Simulation summary

- BiLa4As2Te in P2/m, monoclinic: r²SCAN D_calc 6.653 g/cc, mean nearest-neighbor separation 3.142 Å, length of lattice vector a 7.774 Å, cell parameter along the b axis 4.493 Å, unit-cell parameter c 7.885 Å, lattice parameter β (conventional cell) 109.2 °
- Co3RhTi4 in P4/mmm, tetragonal: WC (remark: doubtful: it includes the strain energy of another functional's geometry) ΔE_f -0.5 eV/atom
- OsTaTi2 in P4/mmm, tetragonal: RPA@r2SCAN ΔE_f -0.3 eV/atom
- C11H7N in P2_1, monoclinic, (001) in-plane biaxial strain of +2.25%: HSE06+D3(BJ) electron effective mass m* 3.05 m0